| Compound | Symmetry | Method | Result | experiment |
|---|---|---|---|---|
| Co1 F6 Mn2 | P$\bar{1}$, no. 2 | r2SCAN+U | D$_{calc}$ 4.16 g/cm^3; E$_{compound}$ − E$_{competing}$ phases 49 meV per atom | - |
| Al5 Mn3 Ni8 | Pm$\bar{3}$m, no. 221 | DFT (r2SCAN) | D$_{calc}$ 6.70 g/cm^3; E$_{compound}$ − E$_{competing}$ phases 15 meV per atom; cohesion energy 4.59 eV per atom; density of states at the Fermi energy 0.62 per eV per atom | - |
| tetragonal KBiTi2O6 | P4mm | DFT (r2SCAN) | D$_{calc}$ 6.15 g/cm^3; cohesion energy 5.57 eV per atom | K0.5Bi0.5TiO3 (alloy, tetragonal, P4mm): density = 5.77 g/cm³ (ceramic, 298 K, X-ray density, powder XRD Rietveld) |
| Cl2 Eu2 O1 | P$\bar{3}$m1, no. 164 | DFT (PBE) | D$_{calc}$ 4.98 g/cm^3; E$_{compound}$ − E$_{competing}$ phases 157 meV per atom; cohesion energy 4.41 eV per atom; density of states at the Fermi energy 0.34 per eV per atom | - |
| Co1 Cu1 Sb2 | P$\bar{3}$m1, no. 164 | DFT (r2SCAN) | D$_{calc}$ 8.52 g/cm^3; E$_{compound}$ − E$_{competing}$ phases 91 meV per atom; cohesion energy 3.43 eV per atom; density of states at the Fermi energy 0.64 per eV per atom | - |
| ordered SrSe$_{0.5}$S$_{0.5}$ | I4$_{1}$/amd, no. 141 | r2SCAN+rVV10 | D$_{calc}$ 4.12 g/cm^3; E$_{compound}$ − E$_{competing}$ phases 9 meV per atom; cohesion energy 4.85 eV per atom | - |
| Cu1 F6 Rb2 | I4/mmm, no. 139 | DFT (PBE) | D$_{calc}$ 3.52 g/cm^3; E$_{compound}$ − E$_{competing}$ phases -66 meV per atom; cohesion energy 3.32 eV per atom | - |
| low-temperature orthorhombic La$_{2}$NiO$_{4}$ | - | PBE+U | D$_{calc}$ 6.75 g/cm^3 | La2NiO4 (Fmmm): density = 7.02 g/cm³ (powder, 298 K, from literature cell parameters, X-ray density) |